{"compound": "the reaction ScCp2Cl* → Sc(cyclo[CCHCHCHCH])CpCl* + H* on Al/Sc-terminated Al3Sc(111) precovered with 10.3 Sc per nm²", "system": "2.03 nm² cell", "method": "r2SCAN+rVV10//rev-vdW-DF2", "remark": "the same calculation in rev-vdW-DF2 missed its lab check on clean surfaces' barriers; the program warned about an electronic state; an adsorbed state may be short-lived; it may split as it lands; the surface itself rearranges", "transition-state energy relative to the adsorbed reactant [eV]": 0.13}
{"compound": "[Pt(C2H4NO2)(OH)3(H2O)] species in an aqueous medium", "system": "octahedral, singlet, ligand bound by 1 amine N and 1 carboxyl O; ligand, in any protonation state: glycinate", "method": "ωB97M-V/SMD//B3LYP-D4 with 12 explicit outer waters", "total outer-water charge (IAO) [e]": -0.10}
{"compound": "t-ZrO2 (112) slab in vacuum (P42/nmc, 8 cation layers)", "system": "indexed to lattice parameters 3.6, 3.6 and 5.2 Å, peroxo groups on both faces, from 1 added O per 37 Å² cell on each", "method": "HSE06 on r2SCAN+rVV10 geometries", "remark": "not checked against measurements; the bare film is only metastable", "adsorption energy per O atom as peroxide, relative to the bare film and O2 (negative if favorable) [eV]": -0.229, "shift in bulk-based ionization potential from the bare-slab value (averaged over both surfaces) [eV]": 0.38}
{"compound": "amorphous oxide of In and Ga in the atomic ratio 2:1", "system": "O atom (bonded to 2 In and 1 Ga at 1.86 to 2.12 Å), quenched sample no. 7, free of defects", "method": "HSE06 on r2SCAN geometries", "remark": "such values missed their lab check; a learned potential made the glass", "¹⁷O QCC (C_Q) [MHz]": 4.42}
{"compound": "HBr adsorbate on a clean TiO2(001) substrate (anatase phase)", "system": "intact molecule, surface coverage 0.78 nm^-2", "method": "r2SCAN+rVV10", "remark": "the real surface's reconstruction is left out; the surface is metastable, as it has a lower form; at best metastable, as a reacted form is lower in r2SCAN+rVV10; a bond of the surface opens", "adsorbate net charge from Bader analysis [e]": 0.07, "vacuum level shift upon adsorption [eV]": -0.04}
{"compound": "OSG network (SiCOH) of composition Si30C10O55H30 with a third as many CH3 groups as silicon atoms", "system": "reaction Si-O + H2S → Si-SH + H-O of one molecule with one Si-O bond, for one 1.63 Å Si–O bond chosen for its low-energy transition state, attacked Si coordinated by 4 O, leaving O by 2 Si, Si–O–Si angle 126°", "method": "r2SCAN+rVV10", "remark": "this method missed its lab check on reaction energies; the glass is a bond-switching model", "product-state energy with the free molecule plus empty glass as the zero of energy (negative = more stable) [eV]": 0.56}
{"compound": "substitutional Nb on one Si site 5.3 Å below the Si-terminated ZrSi2(021) surface", "system": "lattice parameters c < a < b, Nb relaxed off-site", "method": "BEEF-vdW on rescaled rev-vdW-DF2 geometries", "remark": "the same calculation in rev-vdW-DF2 missed its lab check on pure metals", "E_f(Nb_Si) with respect to solid Nb and Si [eV]": 2.50}
{"compound": "4H-carborundum", "space_group": "P6_3mc", "system": "Al_{C}, 4H, Al on the C(h) site, off-center (interstitial–vacancy-like), q = +4, 1 unpaired electron, 1×10²⁰ cm⁻³, no free-carrier scattering, direction-averaged", "method": "r2SCAN + T-matrix and Boltzmann transport", "remark": "this method missed its lab check on dopants that give free carriers; leaves out scattering by the defect's spin or reorientation; rough, as its electronic state depends on the k-points", "κ_lat at 300 K with the defects modeled as pure mass disorder [W/(m K)]": 373}
{"compound": "the reaction Al(CH3)3Cl* → Al(CH3)3* + Cl* on Al-terminated NiAl(100)", "method": "harmonic transition-state theory on r2SCAN+rVV10//rev-vdW-DF2", "remark": "the same calculation in rev-vdW-DF2 missed its lab check on barriers; a bond is so stretched that an adsorbate may be little more than its pieces", "log10 of the forward rate constant in s⁻¹ at 200 °C": 12.3, "log10 of the forward rate constant in s⁻¹ at 300 °C": 12.3, "log10 of the forward rate constant in s⁻¹ at 400 °C": 12.3}
{"compound": "(0001) face of bare ruthenium", "system": "ordered monolayer of the carboxylic acid C12H25NO2 (R-COOH → RCOO* + ½ H2, R = 11-aminoundecyl), 4.54 molecules/nm², 2 per cell", "method": "optB88-vdW on rev-vdW-DF2 geometries", "remark": "not checked against measurements; noisy by about 0.05 eV", "work function of the bare surface [eV]": 5.32}
{"compound": "osmium monosilicide (OsSi)", "space_group": "Pm-3m", "system": "free-standing 0.21 nm thick (110) film, 1 monolayer", "method": "RPBE on rescaled r2SCAN geometries", "N(EF) [states/(eV atom)]": 1.09}
{"compound": "IGZO (ZnInGaO4)", "space_group": "R3m", "system": "Be_{In}, off-center beryllium in the -1 charge state, ordered host model", "method": "HSE06 (partly with r2SCAN force constants) + T-matrix", "remark": "not checked against measurements; the defect's scattering is probably a little low; a charged defect's resonance can depend on the cell's size; the real, disordered material conducts heat much less well", "lowest resonant phonon-scattering frequency, sharp or broad, from the scattering phase shifts [THz]": 4.1}
{"compound": "PO adsorbed on Rh(100)", "method": "r2SCAN+rVV10//rev-vdW-DF2", "remark": "the same calculation in rev-vdW-DF2 missed its lab check", "formation energy E_f with respect to gaseous H2O, PH3 and H2 [eV]": -2.98}
{"compound": "I-covered W(110) at a coverage of 10.6 I atoms/nm², starting from the clean surface", "system": "reaction HI(g) → I(surface) + 1/2 H2(g), 0.85 nm^2 surface supercell", "method": "r2SCAN+rVV10", "remark": "this method missed its lab check; a rebuilt layer, which a real surface needn't reach", "average reaction energy from zero to this coverage [eV]": -1.41}
{"compound": "Si adsorbed on Nb(110)", "system": "1.6 Si/nm², most stable site", "method": "RPBE on rescaled rev-vdW-DF2 geometries", "remark": "the same calculation in rev-vdW-DF2 missed its lab check on pure metals", "binding energy of Si relative to bulk Si, negative if exothermic [eV]": -0.46}
{"compound": "GaF3(01-12) with one added GaF3 unit", "system": "reaction Ga* + 3 F* + 2 PMe3(g) → GaF3(PMe3)2(g) at the added Ga atom (originally bonded to 6 F), 2.01 nm^2 surface supercell", "method": "r2SCAN+rVV10", "remark": "not checked against measurements", "overall reaction energy per atom removed [eV]": 0.36}
{"compound": "amorphous indium gallium zinc oxide with an atomic ratio of In:Ga:Zn = 1:4:1", "system": "O atom (bonded to 1 In and 2 Ga; 3.05 Å from the defect) at interstitial H (charge +1; as a hydroxyl; nearest metals Ga at 2.3 Å, Ga at 2.4 Å, Zn at 2.5 Å, Zn at 2.6 Å and Ga at 3.1 Å)", "method": "DFT-r2SCAN", "remark": "such values missed their lab check; a learned potential made the glass", "¹⁷O QCC (C_Q) [MHz]": 5.66, "quadrupolar asymmetry parameter ηQ": 0.53}
{"compound": "a shorted capacitor of wurtzite Al0.67Sc0.33N (0001) between Al(111) electrodes", "system": "8 cation planes thick, ordered alloy with zigzag chains of the rarer cation, fcc Al strained to fit the film, abrupt single-domain model, polarized from bottom to top, with one N vacancy in the layer of cation plane 6 from the bottom, one per 55 Å², neutral cell", "method": "RPBE on r2SCAN+rVV10 geometries", "remark": "not checked against measurements; an electrode reconstructed", "formation energy of a vacancy with respect to N2 at 0 K, without correction [eV]": 3.89}
{"compound": "OsAl", "space_group": "Pm-3m", "system": "free-standing 0.96 nm diameter [100] nanowire, 16 atoms per repeat, as Al8Os8", "method": "PBEsol on rescaled r2SCAN geometries", "remark": "not checked against measurements; partly reconstructed from the ideal cut", "E − E_bulk per atom at 0 K [eV/atom]": 1.029, "excess energy per unit nominal surface area at 0 K [J/m²]": 2.93}
{"compound": "tungsten semicarbide (W2C)", "space_group": "P-31m", "system": "Sb diffusion by exchange with a vacancy, substituting for W, as a complex with a vacant W site", "method": "optB86b-vdW on r2SCAN geometries", "remark": "not checked against measurements; the host rearranges differently round the pair and the lone vacancy", "binding energy of the solute–vacancy pair (positive values mean binding) [eV]": 1.90}
{"compound": "β-trisilicon tetranitride", "system": "v_{N}–Hf_{Si} complex, charge -2, spin 1/2, on the N site with 3 Si at a mean 1.74 Å, about Cs symmetry, nucleus: Si with 4 N at 1.71 to 1.75 Å, 5.2 Å from the atom with the most spin, mean of 2 alike", "method": "DD-PBE0 on HSE06 geometries", "remark": "the isotropic part lacks core polarization", "isotropic HFCC of ²⁹Si [MHz]": -4.93, "anisotropic part b of the silicon-29 hyperfine interaction (where A∥ = a + 2b) [MHz]": -0.42}
{"compound": "oxygen interstitial near the heterointerface of an amorphous Al2O3 film on amorphous SiO2", "system": "amorphous Al2O3 layer, 2.0 Å away from interface 1, bonded to 3 aluminum atom(s) when the charge is +2 and 4 when it is -2", "method": "DFT-HSE06", "remark": "one site in one model; a metastable level; includes a wider rearrangement of the stack; the defect moves or rebonds away from this site; not converged with the cell's size; this method missed its lab check; includes rebonding", "ΔQ (0/-1) [amu^½ Å]": 26.9}
{"compound": "amorphous indium gallium zinc oxide with an atomic ratio of In:Ga:Zn = 3:1:1", "system": "In atom (bonded to 6 O; 3.59 Å from the defect) at an O vacancy with one H 2.9 Å away (charge -1; as H on metal; the missing O was bonded to 2 In, 1 Ga and 1 Zn; the metals nearest to the vacant site are In at 1.4 Å, Ga at 1.7 Å, In at 2.5 Å, Zn at 2.5 Å and In at 3.6 Å)", "method": "DFT-r2SCAN", "remark": "not checked against measurements; a learned potential made the glass; metals trap two of the electrons, and in HSE06 such forms are almost never as stable as charge +1; without the cell's charged background, about 0.2 eV higher per unit of positive charge; with the core hole its sign may differ", "initial-state indium 1s core-electron binding energy minus its mean value in the film without defects [eV]": -0.04, "initial-state chemical shift of the In 1s XPS binding energy from the same atom's defect-free value [eV]": -0.11}
{"compound": "zirconium orthosilicate (ZrSiO4)", "space_group": "I4_1/amd", "system": "v_{O}–F_{O} complex, charge -2, spin 1/2, about Cs symmetry, nucleus: F with 2 Zr at 2.08 to 2.26 Å, part of the defect, 4.32 Å from the atom with the most spin", "method": "r2SCAN on HSE06 geometries", "remark": "in a test radical the isotropic part was over 25% off the all-electron value", "a_iso(¹⁹F) [MHz]": -43.0, "axial component b of the fluorine-19 hyperfine interaction (A∥ = a_iso + 2b) [MHz]": -3.82}